We ran the study of adsorption in HSE06 (starting from r2SCAN's structures) on the (010) facet of M'-TmTaO4 and found that its adsorption energy E_ads of OH calculated with the HSE06 hybrid functional is 2.29 eV.